tetragonal ZnTeO4 in I41md was studied in HSE06, where its theoretical minimum direct energy gap equals 1.57 eV and its theoretical band gap in the presence of spin-orbit coupling equals 1.24 eV.

triclinic La16FeIr7O48 in P-1 was studied in r2SCAN (remark: the magnetic order is undecided), where its net magnetization equals 0.07 μB/atom.

Within r2SCAN, H_i in rhombohedral Co12Zn3InN3 in R3m is found to have an interstitial hydrogen binding energy of -0.32 eV, a volume change on inserting one H atom of 2.5 Å^3, a change in total cell magnetisation on addition of one hydrogen atom of -0.98 μB and a total moment difference M_tot(host) − M_tot(host + one H atom) of 0.98 μB.

Within r2SCAN, orthorhombic UTaN3 in Pnma is found to have a shear modulus G of 128 GPa and a Young's modulus of 326 GPa.

Within HSEsol, Tl2ZrO3 in Cmcm is found to have an enthalpy of formation of -1.93 eV per atom.

Within r2SCAN, monoclinic Li2AgNbSi4O12 in P21 is found to have a surface energy weighted by Wulff facet area fractions of 0.33 J/m^2 and an area fraction of the dominant facet family in the Wulff shape of 81 %.

Within r²SCANh, triclinic Y4Bi4AuRhSn6O28 in P1 is found to have a mean atomic volume of 13.0 Å³ per atom.

WCo6Ge in Fm-3m was studied in r2SCAN, where its net magnetization equals 0.00 μB/atom.

Within r²SCAN+rVV10, PbLa3Sb4Se4S8 in Pm is found to have a mean atomic volume of 24.9 Å³ per atom.

Within r²SCAN+rVV10, triclinic CsSe4S5 in P-1 is found to have a shear modulus G of 7 GPa and a Young's modulus of 19 GPa.

The (11-20) surface of SrAuAl in P-6m2 was studied in r2SCAN, where its surface energy σ equals 0.81 J/m^2.

Within r2SCAN, orthorhombic Ti2CuZnSi2 in Pmn21 is found to have a net magnetization of 0.00 μB/atom.